Relaxed structures from a DFT study of an ordered monolayer of the carboxylic acid C12H24O2 (R-COOH → RCOO* + ½ H2, R = undecyl) on bare Rh(111)

They can include metastable forms, forms that only their symmetry keeps from distorting, and reference structures, such as a clean host or a free molecule. Many lattices were held, and may come from another functional. Learned potentials proposed many of the starting structures, and made any amorphous part.

A slab (12 C, 23 H, 2 O and 12 Rh atoms), relaxed in rev-vdW-DF2 with the first 6 atoms held:
49
Lattice="0 4.6394 0 -4.0178 -2.3197 0 0 0 42" pbc="T T F"
Rh -1.339 -0.773 1
Rh -2.679 1.546 1
Rh 0 1.546 1
Rh -2.679 -1.547 3.187
Rh -1.339 0.773 3.187
Rh 0 3.093 3.187
Rh -2.676 -0.014 5.381
Rh -0.007 0.003 5.382
Rh -1.341 2.314 5.353
Rh -2.679 1.538 7.477
Rh -4.011 -0.773 7.582
Rh -1.329 3.862 7.582
O -0.222 1.641 9.647
O -1.363 3.61 9.65
C -0.97 2.522 10.192
C -1.473 2.227 11.589
H -1.576 1.131 11.666
H -2.479 2.675 11.667
H -3.587 -0.012 12.632
H -0.455 3.843 12.625
C -0.58 2.748 12.721
C -1.183 2.407 14.084
H -2.205 2.832 14.143
H -1.315 1.308 14.154
H -3.369 0.139 15.246
H -0.238 3.988 15.231
C -0.371 2.889 15.286
C -1.032 2.518 16.614
H -2.053 2.951 16.644
H -1.173 1.419 16.654
H -3.254 0.225 17.829
H -0.127 4.071 17.824
C -0.259 2.971 17.852
H -1.088 1.478 19.185
C -0.947 2.578 19.16
H -1.967 3.01 19.18
H -3.182 0.274 20.392
C -0.187 3.022 20.41
H -0.052 4.121 20.384
H -1.019 1.529 21.74
C -0.88 2.628 21.714
H -1.901 3.06 21.731
H -3.12 0.322 22.943
H -3.999 1.851 22.932
C -0.121 3.074 22.964
H -0.942 1.587 24.337
C -0.821 2.681 24.265
H -1.829 3.128 24.324
H -0.255 3.015 25.148

A slab (12 C, 23 H, 2 O and 12 Rh atoms), relaxed in rev-vdW-DF2 with the first 6 atoms held:
49
Lattice="0 4.6394 0 -4.0178 -2.3197 0 0 0 42" pbc="T T F"
Rh -1.339 -0.773 1
Rh -2.679 1.546 1
Rh 0 1.546 1
Rh -2.679 -1.547 3.187
Rh -1.339 0.773 3.187
Rh 0 3.093 3.187
Rh -2.686 0.004 5.382
Rh -4.006 2.324 5.38
Rh -1.336 2.324 5.353
Rh -1.335 -0.77 7.476
Rh -4.016 -0.779 7.581
Rh -2.672 1.538 7.58
O -2.475 1.685 9.648
O -0.199 1.679 9.647
C -1.337 1.873 10.196
C -1.332 2.42 11.607
H -2.234 3.046 11.713
H -0.447 3.073 11.692
H -2.186 0.703 12.63
H -0.414 0.712 12.588
C -1.301 1.36 12.715
C -1.272 2.028 14.09
H -0.39 2.697 14.146
H -2.154 2.693 14.185
H -2.132 0.404 15.243
H -0.364 0.398 15.199
C -1.245 1.066 15.278
C -1.209 1.806 16.615
H -0.318 2.465 16.641
H -2.082 2.486 16.677
H -2.09 0.242 17.828
H -0.323 0.216 17.794
C -1.196 0.897 17.843
C -1.161 1.68 19.156
H -0.269 2.339 19.163
H -2.034 2.361 19.197
H -2.044 0.147 20.404
H -0.278 0.117 20.372
C -1.15 0.801 20.406
C -1.115 1.608 21.704
H -1.99 2.288 21.734
H -0.225 2.268 21.702
H -0.228 0.068 22.936
H -1.991 0.084 22.961
C -1.103 0.744 22.965
C -1.079 1.566 24.253
H -1.961 2.225 24.32
H -0.184 2.209 24.298
H -1.074 0.922 25.146

A slab (12 C, 23 H, 2 O and 12 Rh atoms), relaxed in rev-vdW-DF2 with the first 6 atoms held:
49
Lattice="0 4.6394 0 -4.0178 -2.3197 0 0 0 42" pbc="T T F"
Rh -1.339 -0.773 1
Rh -2.679 1.546 1
Rh 0 1.546 1
Rh -2.679 -1.547 3.187
Rh -1.339 0.773 3.187
Rh 0 3.093 3.187
Rh -2.674 -0.01 5.381
Rh -0.006 0.005 5.381
Rh -1.34 2.318 5.352
Rh -2.675 1.544 7.476
Rh -4.013 -0.768 7.569
Rh -1.329 3.865 7.593
O -0.158 1.667 9.62
O -1.316 3.627 9.68
C -0.852 2.566 10.21
H -2.159 1.704 11.594
C -1.195 2.251 11.649
H -0.453 1.521 12.007
H -2.121 -0.541 12.309
C -1.319 3.412 12.63
H -0.383 4.002 12.628
H -2.524 2.286 14.031
C -1.581 2.869 14.036
H -0.786 2.138 14.281
H -2.495 -0.046 14.999
H -0.731 -0.101 15.128
C -1.641 -0.733 15.157
C -1.75 3.241 16.53
H -2.653 2.598 16.555
H -0.892 2.55 16.656
H -2.669 0.23 17.634
C -1.786 -0.434 17.715
H -0.901 0.233 17.676
H -2.696 2.807 19.095
H -0.93 2.806 19.122
C -1.812 3.475 19.058
H -2.712 0.424 20.228
H -0.945 0.432 20.239
C -1.825 -0.24 20.275
C -1.83 -1.001 21.601
H -2.714 2.971 21.637
H -0.948 2.968 21.639
C -1.828 -0.096 22.833
H -2.71 0.572 22.796
H -0.946 0.57 22.795
C -1.828 -0.878 24.147
H -2.717 -1.528 24.222
H -0.939 3.113 24.223
H -1.829 -0.206 25.019

A slab (24 C, 46 H, 4 O and 28 Rh atoms), relaxed in rev-vdW-DF2 with the first 14 atoms held:
102
Lattice="-6.6964 -6.9591 0 4.0178 -2.3197 0 0 0 42" pbc="T T F"
Rh -2.678 -7.732 1
Rh -4.018 -5.413 1
Rh -1.339 -5.413 1
Rh -2.679 -3.093 1
Rh 0 -3.093 1
Rh 2.679 -3.093 1
Rh 1.339 -0.773 1
Rh -5.357 -6.186 3.187
Rh -2.678 -6.186 3.187
Rh 0 -6.186 3.187
Rh -1.339 -3.866 3.187
Rh 1.339 -3.866 3.187
Rh 0 -1.546 3.187
Rh 2.679 -1.546 3.187
Rh -1.346 -6.973 5.384
Rh -4.008 -6.95 5.388
Rh -2.672 -4.644 5.355
Rh 0.007 -4.646 5.352
Rh -1.344 -2.317 5.385
Rh 1.346 -2.321 5.351
Rh 0.006 -0.004 5.359
Rh -1.331 -5.403 7.479
Rh -0.003 -3.09 7.5
Rh 1.331 -0.782 7.484
Rh -2.692 -7.74 7.611
Rh -4.023 -5.398 7.581
Rh -2.683 -3.081 7.579
Rh 2.669 -3.089 7.581
O -3.838 -5.232 9.644
O -2.56 -3.347 9.637
O 2.773 -2.99 9.641
O -2.752 -7.998 9.707
C -3.007 -4.416 10.174
C 3.407 -2.059 10.25
H -2.006 -5.813 11.331
H -0.644 -3.648 11.44
C -2.462 -4.821 11.522
H -5.053 -6.722 11.795
C 3.505 -2.227 11.755
H -0.642 -0.983 11.964
H -3.312 -5.019 12.196
C -1.442 -3.887 12.167
H 2.63 -1.717 12.205
H -1.856 -7.566 12.281
C -5.914 -6.344 12.376
H -1.923 -2.927 12.431
H -0.351 -5.492 13.102
C -0.85 -4.553 13.411
H 0.966 -3.375 13.536
C -5.782 -6.744 13.847
H -3.628 -6.574 13.932
H 0.889 -0.888 13.932
H -1.672 -4.861 14.088
C 0.143 -3.704 14.201
H -2.646 -8.697 14.411
H -4.486 -5.115 14.447
C -4.506 -6.221 14.507
H -0.356 -2.782 14.556
H -2.782 -3.055 15.028
C 0.717 -4.468 15.396
H 2.519 -3.291 15.65
H -4.365 -7.753 16.027
C -4.35 -6.648 15.966
H -2.195 -6.459 16.011
H -0.12 -4.835 16.024
C 1.675 -3.658 16.267
H -5.224 -6.298 16.55
C -3.066 -6.127 16.612
H -3.056 -5.02 16.573
H 1.157 -2.755 16.643
H -1.272 -3.037 17.076
C -1.795 -2.136 17.452
H 0.002 -0.964 17.739
H -2.893 -7.694 18.093
C -2.882 -6.588 18.057
H -0.727 -6.4 18.09
H 1.375 -4.831 18.06
C -0.849 -1.334 18.345
H -3.75 -6.256 18.661
C -1.594 -6.075 18.7
H -1.584 -4.969 18.674
H 2.644 -2.751 18.714
H 0.211 -3.031 19.169
C -0.313 -2.128 19.537
H 1.49 -0.973 19.821
C -1.404 -6.552 20.14
H -1.163 -2.499 20.144
H -1.41 -7.659 20.163
H -3.27 -4.05 20.179
C 0.633 -1.322 20.428
H -2.271 -6.232 20.75
H -0.109 -4.934 20.75
C -0.117 -6.039 20.785
H 0.115 -0.409 20.775
H 1.672 -3.026 21.314
C 1.142 -2.113 21.633
C -3.962 -4.185 22.23
H 1.837 -1.519 22.247
H -3.962 -5.287 22.296
H 0.306 -2.426 22.282
H -3.017 -3.824 22.665
H -0.767 -6.136 22.865

A slab (24 C, 46 H, 4 O and 28 Rh atoms), relaxed in rev-vdW-DF2 with the first 14 atoms held:
102
Lattice="-1.3393 6.9591 0 -5.3571 -4.6394 0 0 0 42" pbc="T T F"
Rh -5.357 -3.093 1
Rh -4.018 -0.773 1
Rh -1.339 -0.773 1
Rh -5.357 1.546 1
Rh -2.679 1.546 1
Rh -4.018 3.866 1
Rh -1.339 3.866 1
Rh -5.357 -1.546 3.187
Rh -2.679 -1.546 3.187
Rh -4.018 0.773 3.187
Rh -1.339 0.773 3.187
Rh -5.357 3.093 3.187
Rh -2.679 3.093 3.187
Rh -1.339 5.413 3.187
Rh -4.014 -2.321 5.33
Rh -1.343 2.318 5.348
Rh -5.364 0.003 5.388
Rh -2.666 -0.002 5.391
Rh -4.021 2.305 5.376
Rh -2.673 4.646 5.378
Rh -1.339 6.954 5.363
Rh -5.334 -3.085 7.478
Rh -4.008 -0.797 7.507
Rh -2.692 1.535 7.542
Rh -1.342 3.84 7.544
Rh -4.042 3.882 7.497
Rh -1.333 -0.774 7.643
Rh -5.366 1.553 7.589
O -2.636 1.65 9.593
O -1.41 3.567 9.582
O -5.483 1.599 9.662
O -1.058 -0.735 9.759
C -1.942 2.556 10.154
C -1.236 6.201 10.293
H -4.928 -2.75 11.32
H -5.223 -1.025 11.436
C -1.651 2.42 11.619
C -6.51 1.481 11.82
C -5.518 -1.994 11.871
H -4.41 0.987 11.954
H -1.989 1.428 11.953
H -4.745 2.701 12.073
H -1.531 5.121 12.096
H -0.548 -0.128 12.236
H -2.248 3.171 12.169
C -5.108 1.713 12.407
H -3.071 -2.417 13.112
H -3.485 -0.709 13.196
C -5.186 -2.027 13.35
C -3.727 -1.695 13.634
H -5.439 -3.015 13.778
H -5.836 -1.307 13.884
C -5.034 1.63 13.944
H -2.909 1.222 14.053
H -3.316 2.931 14.133
H -5.35 0.626 14.281
H -5.76 2.332 14.395
C -3.63 1.935 14.494
H -1.718 -0.366 15.036
H -2.637 4.884 14.97
C -3.423 -1.694 15.123
H -3.678 -2.682 15.549
C -1.978 -1.353 15.463
H -4.098 -0.977 15.629
H -1.345 1.517 16.007
C -3.476 1.905 16.022
H -1.759 3.223 16.062
H -3.765 0.912 16.41
C -2.045 2.237 16.471
H -4.182 2.619 16.484
H -6.304 0.567 16.874
H -1.349 6.918 16.929
C -1.728 -1.349 16.966
H -2.412 -0.622 17.444
H -3.349 4.626 17.383
C -1.63 5.935 17.352
H -5.041 -2.796 17.861
H -5.441 -1.086 17.917
C -1.808 2.245 17.988
C -5.711 -2.066 18.352
H -2.082 1.263 18.416
H -2.484 2.977 18.47
H -4.639 0.898 18.763
H -5.04 2.608 18.816
C -1.399 5.941 18.861
C -5.315 1.628 19.245
H -0.744 -0.289 19.334
H -1.681 4.958 19.28
H -3.294 -2.459 19.668
H -3.685 -0.746 19.716
C -5.41 -2.045 19.854
C -3.945 -1.72 20.169
H -0.317 1.618 20.299
H -0.709 3.333 20.354
C -5.077 1.636 20.752
H -4.03 1.874 21.002
H -5.314 0.658 21.194
H -5.718 2.38 21.248
C -3.617 -1.687 21.662
H -2.556 -1.44 21.83
H -3.811 -2.66 22.139
H -4.221 -0.935 22.192

A slab (24 C, 46 H, 4 O and 28 Rh atoms), relaxed in rev-vdW-DF2 with the first 14 atoms held:
102
Lattice="-6.6964 -6.9591 0 4.0178 -2.3197 0 0 0 42" pbc="T T F"
Rh -2.678 -7.732 1
Rh -4.018 -5.413 1
Rh -1.339 -5.413 1
Rh -2.679 -3.093 1
Rh 0 -3.093 1
Rh 2.679 -3.093 1
Rh 1.339 -0.773 1
Rh -5.357 -6.186 3.187
Rh -2.678 -6.186 3.187
Rh 0 -6.186 3.187
Rh -1.339 -3.866 3.187
Rh 1.339 -3.866 3.187
Rh 0 -1.546 3.187
Rh 2.679 -1.546 3.187
Rh -2.677 -9.274 5.344
Rh -4.007 -6.955 5.378
Rh -1.336 -6.952 5.36
Rh -2.686 -4.64 5.39
Rh 0.008 -4.639 5.387
Rh -1.341 -2.326 5.358
Rh 1.332 -2.323 5.354
Rh -1.338 -5.414 7.488
Rh 2.681 -3.074 7.482
Rh 1.337 -0.795 7.488
Rh -2.681 -7.75 7.558
Rh -4.027 -5.415 7.6
Rh -2.667 -3.094 7.592
Rh 0.008 -3.079 7.588
O -2.532 -7.829 9.618
O -4.278 -5.377 9.679
O -2.423 -3.048 9.663
O -0.149 -2.912 9.662
C -1.415 -7.701 10.224
C -1.294 -2.887 10.233
C -1.489 -7.466 11.716
C -1.305 -2.579 11.717
H -3.564 -8.051 11.769
H -1.581 -6.367 11.829
H -1.367 -1.474 11.784
H 0.607 -5.241 11.981
H -0.328 -2.868 12.142
H -4.542 -5.427 12.167
C -2.669 -8.151 12.407
H -2.406 -4.304 12.415
H -6.48 -6.915 12.491
C -2.469 -3.202 12.484
H -3.226 -6.497 13.673
C -2.956 -7.566 13.788
H 1.743 -1.437 13.867
H 1.446 -3.988 14.004
C -2.511 -2.772 13.951
H -0.612 -5.435 14.179
H -2.039 -7.575 14.405
C -4.073 -8.293 14.533
H -1.563 -3.051 14.456
C 0.325 -5.693 14.711
H -3.622 -4.479 14.684
H 2.953 -2.366 14.765
H -4.903 -6.592 15.571
C -4.499 -7.591 15.821
H 0.298 -1.663 15.976
C 0.214 -5.23 16.164
H 0.153 -4.126 16.192
H -1.915 -5.559 16.316
H -3.61 -7.405 16.453
C 1.158 -1.409 16.628
H -2.879 -3.18 16.713
H -0.936 -6.924 16.869
C -1 -5.818 16.885
H 1.594 -2.376 16.947
H -2.499 -8.982 17.525
C 0.654 -0.648 17.853
H -1.192 -1.758 18.072
C -1.158 -5.343 18.329
H -1.231 -4.239 18.345
H -3.287 -5.701 18.432
H -5.18 -7.311 18.481
C -0.335 -1.445 18.702
H -0.246 -5.598 18.903
H -2.299 -7.043 19.026
C -2.382 -5.939 19.026
H 0.149 -2.381 19.042
H 2.654 -2.073 19.573
C 3.162 -2.995 19.914
H 1.342 -4.127 20.175
H -4.701 -5.848 20.538
C -2.581 -5.447 20.46
H -2.684 -4.345 20.458
H 0.002 -0.337 20.529
C 2.207 -3.807 20.787
H -3.692 -7.167 21.145
C -3.8 -6.067 21.144
H -1.674 -5.667 21.055
H -1.304 -2.416 21.109
H 1.196 -2.111 21.719
C 1.714 -3.039 22.014
C -4.012 -5.573 22.574
H -4.149 -4.479 22.601
H 1.013 -3.64 22.614
H 2.556 -2.754 22.667
H -4.901 -6.034 23.034
H -3.144 -5.815 23.209

A slab (12 C, 23 H, 2 O and 16 Rh atoms), relaxed in rev-vdW-DF2 with the first 8 atoms held:
53
Lattice="-2.6785 -4.6394 0 4.0178 -2.3197 0 0 0 42" pbc="T T F"
Rh 1.339 -5.413 1
Rh 0 -3.093 1
Rh 2.679 -3.093 1
Rh 1.339 -0.773 1
Rh -1.339 -3.866 3.187
Rh 1.339 -3.866 3.187
Rh 0 -1.547 3.187
Rh 2.679 -1.547 3.187
Rh -0.001 -4.643 5.352
Rh 2.681 -4.632 5.363
Rh 1.346 -2.321 5.363
Rh 0.008 -0.011 5.386
Rh 1.362 -5.4 7.495
Rh -0.004 -3.104 7.491
Rh -1.321 -5.413 7.566
Rh 2.68 -3.098 7.589
O 1.527 -0.897 9.628
O 2.491 -2.963 9.674
C 1.96 -1.941 10.228
H -0.277 -2.669 11.38
C 1.755 -1.969 11.722
H 0.826 -3.916 11.993
H 1.574 -0.935 12.05
C 0.547 -2.851 12.097
H 2.67 -2.343 12.214
H -1.857 -3.505 13.231
C 0.062 -2.548 13.516
H -0.287 -1.498 13.554
C -1.059 -3.467 14
H -0.672 -4.5 14.095
H 0.913 -2.604 14.224
H 0.487 -6.42 15.061
H 1.92 -4.333 15.22
C -1.671 -3.029 15.331
C 1.265 -6.3 15.841
H 0.362 -0.348 15.989
H -0.873 -2.938 16.094
H 1.441 -2.3 16.862
H 0.155 -4.838 16.988
C 0.603 -5.839 17.14
C 2.212 -2.166 17.648
H 2.664 -3.165 17.797
H 1.378 -5.706 17.92
H -0.296 -2.825 18.645
H 1.075 -0.722 18.797
C 1.535 -1.718 18.944
C 0.472 -2.703 19.433
H 0.931 -3.7 19.562
H 2.302 -1.583 19.732
H -0.676 -1.286 20.634
C -0.196 -2.274 20.739
H -0.97 -2.992 21.054
H 0.542 -2.199 21.554

A slab (12 C, 23 H, 2 O and 16 Rh atoms), relaxed in rev-vdW-DF2 with the first 8 atoms held:
53
Lattice="2.6785 4.6394 0 -5.3571 0 0 0 0 42" pbc="T T F"
Rh -2.679 1.546 1
Rh 0 1.546 1
Rh -1.339 3.866 1
Rh 1.339 3.866 1
Rh -4.018 0.773 3.187
Rh -1.339 0.773 3.187
Rh -2.679 3.093 3.187
Rh 0 3.093 3.187
Rh -2.672 0.003 5.393
Rh -0.003 0 5.36
Rh -1.341 2.317 5.359
Rh 1.338 2.32 5.374
Rh -0.007 1.543 7.504
Rh -1.326 3.873 7.492
Rh -2.682 1.551 7.587
Rh 1.342 3.863 7.597
O -2.656 1.786 9.649
O 1.563 3.759 9.667
C -3.081 2.849 10.215
H -0.885 1.876 11.455
C -2.647 3.104 11.644
H -2.181 4.109 11.631
C -1.667 2.077 12.209
H 1.808 3.207 12.274
H -2.183 1.111 12.367
H 0.717 1.283 13.313
H -0.502 3.517 13.316
C -1.021 2.556 13.509
C -0.022 1.557 14.091
H -0.548 0.616 14.35
H -1.799 2.783 14.263
H 1.256 3.013 15.05
H -2.94 0.755 15.121
C 0.718 2.082 15.321
C -3.648 1.078 15.909
H -0.014 2.377 16.098
H -4.193 0.163 16.216
H -2.298 2.524 16.785
H -1.214 0.236 16.923
C -2.864 1.625 17.102
C -1.9 0.607 17.71
H -3.57 1.974 17.879
H 0.205 4.361 18.05
H -0.485 2.022 18.54
H -2.148 4.36 18.695
C -1.079 1.15 18.88
C -0.142 0.105 19.485
H -1.759 1.533 19.665
H 1.939 3.876 19.821
H -4.063 1.505 20.34
C -4.67 0.639 20.652
H -1.305 4.514 21.048
H 0.039 0.971 21.48

A slab (12 C, 23 H, 2 O and 16 Rh atoms), relaxed in rev-vdW-DF2 with the first 8 atoms held:
53
Lattice="-2.6785 -4.6394 0 4.0178 -2.3197 0 0 0 42" pbc="T T F"
Rh 1.339 -5.413 1
Rh 0 -3.093 1
Rh 2.679 -3.093 1
Rh 1.339 -0.773 1
Rh -1.339 -3.866 3.187
Rh 1.339 -3.866 3.187
Rh 0 -1.547 3.187
Rh 2.679 -1.547 3.187
Rh -2.672 -4.641 5.354
Rh -0.003 -4.635 5.396
Rh -1.334 -2.324 5.355
Rh 1.344 -2.321 5.367
Rh 1.341 -5.413 7.499
Rh 2.678 -3.094 7.482
Rh 0.002 -3.093 7.594
Rh 1.34 -0.778 7.58
O 1.136 -0.88 9.644
O -0.026 -2.838 9.668
C 0.418 -1.769 10.213
H 1.288 -6.328 11.379
C 0 -1.509 11.647
H 2.932 -4.037 11.689
C -2.377 -4.732 12.137
H -1.283 -4.586 12.203
H 0.47 -2.275 12.293
H 0.988 -4.608 13.193
H 2.56 -2.243 13.382
C 0.976 -6.749 13.479
C 1.264 -5.335 13.984
H -1.664 -2.894 14.141
H -0.039 -0.526 14.242
H 0.584 -2.837 14.992
H -0.569 -5.086 15.105
C 0.521 -4.982 15.272
C 0.823 -3.575 15.785
H 1.911 -3.475 15.967
H 0.774 -5.721 16.057
H 0.134 -1.067 16.777
H -1.027 -3.306 16.877
C 0.061 -3.211 17.059
C 0.372 -1.805 17.57
H 1.461 -1.713 17.744
H 0.298 -3.949 17.85
H 1.037 -6.249 18.54
H 2.55 -3.833 18.681
C -0.376 -1.427 18.849
C 3.971 -2.334 19.337
H -1.633 -4.566 19.482
H -0.136 -2.158 19.646
H 2.156 -2.018 20.507
C 3.25 -1.954 20.628
H 0.816 -5.565 20.94
H 3.532 -2.629 21.453
